Calculated properties

When an O atom (neighbours Ga at 1.89 Å (which has 4 O), Ga at 1.91 Å (4 O), Ga at 1.96 Å (5 O); 2.47 Å from the defect) at an O vacancy (charge +2; the missing O was bonded to 3 Ga; nearest metals Ga at 2.2 Å, Ga at 2.2 Å, Ga at 2.8 Å, Ga at 3.3 Å and Zn at 3.4 Å) in amorphous Ga-Zn oxide (Ga:Zn = 2:1) is calculated with r2SCAN with half a core hole (remark: such values missed their lab check; a learned potential made the glass; includes a lasting rearrangement of the glass), the O K-edge XAS onset shift vs. the same atom in the defect-free structure is -0.20 eV and the shift in the center of gravity of the O K-edge absorption relative to the same atom without the defect is -0.19 eV.